Simulation summary

crystal & symmetry & functional & remark & result & expt. \\
\hline
Hf$_{4}$N$_{3}$ & R$\bar{3}$m & the Boltzmann equation for a metal (r2SCAN, scaled by Ziman's formula, with PBEsol's spin-orbit correction) & - & phonon-limited resistivity at 77 K from the Ziman formula (r2SCAN, including any spin-orbit correction) 4.32 micro-ohm cm & - \\
Tl3MnO6 & R-3 & DFT-r2SCAN & - & compression modulus 131 GPa & - \\
Ba6ZrO8 & Fm-3m & Boltzmann equation in the hybrid HSE06 & - & coherence fraction κ$_{C}$/κ$_{L}$ at room temperature (HSE06, BTE) 24.28 %; κ$_{ph}$ anisotropy ratio (max/min, 300 K, HSE06-BTE) 1.00; κ$_{L}$ along the lowest-κ direction at room temperature (HSE06, BTE) 1.67 W m-1 K-1; average frequency-normalised phonon broadening at room temperature at the HSE06 level 6.7 %; average lattice thermal conductivity at room temperature (HSE06) 1.67 W m-1 K-1 & - \\
MgZn$_{4}$Te$_{5}$ & P3m1 & r2SCAN+rVV10 with independent particles and G0W0's gap, where absorption reaches 1 per μm & - & photon energy at α = 1 × 10⁴ cm⁻¹ 2.75 eV & - \\
SrRuB & P4/nmm & isotropic Eliashberg theory in r2SCAN & - & superconducting critical temperature T$_{c}$ from the isotropic Eliashberg equations 0.0 K & - \\
ZrAl3-type Pd$_{3}$In & - & DFT-r2SCAN & - & magnetic moment per atom 0.00 Bohr magnetons per atom & - \\
CuCdF$_{4}$ & I4/mcm & DFT-HSE06 & without scattering by spins & BTE-calculated a-axis lattice thermal conductivity κ$_{L}$ at room temperature at the HSE06 level 2.56 W m-1 K-1; BTE-calculated LTC along the b axis at room temperature using HSE06 2.56 W m-1 K-1; lattice part of the thermal conductivity parallel to c at room temperature (Boltzmann transport theory, HSE06 hybrid DFT) 2.87 W m-1 K-1; κ$_{L}$,avg (300 K, isotopically pure, BTE, HSE06) 2.67 W m-1 K-1; highest principal lattice thermal conductivity at room temperature from the Peierls–Boltzmann equation with the HSE06 hybrid functional 2.87 W m-1 K-1 & - \\
zinc-blende BeSe & - & r2SCAN+rVV10 & - & conduction-band density of states effective mass 0.81 m_0; hole density-of-states effective mass 1.87 m_0; minimum energy separation to the next conduction band for states near the CBM 1.57 eV; m*$_{e}$ along the lightest axis 0.35 m_0; largest principal value of the conduction-band effective mass tensor 0.35 m_0; magnitude of the exchange splitting of the conduction band edge 0.00 eV & - \\
Ni6GeSi & P4/mmm & DFT-r2SCAN & - & formation energy per atom -0.34 eV atom⁻¹ & - \\
LaCdTl & P6$_{3}$/mmc & DFT-r2SCAN & - & calculated E$_{gap}$ 0.00 eV & - \\
Zr$_{5}$Te$_{6}$ (10$\bar{1}$0) & P$\bar{3}$m1 & DFT-r2SCAN & - & E$_{surf}$ 0.68 J m⁻² & - \\
NiSO$_{4}$ & Pnma & r2SCAN+U & - & formation energy per atom -1.51 eV atom⁻¹ & NiSO4 (Cmcm): formation enthalpy = -872.9 kJ/mol, or -1.508 eV/atom (298.15 K) \\